Simulation summary

With HSE06, we obtain for Y4LuSb5 (I4/m) a mean density of states in a window of roughly ±0.2 eV centred on EF of 0.095 states/eV per atom.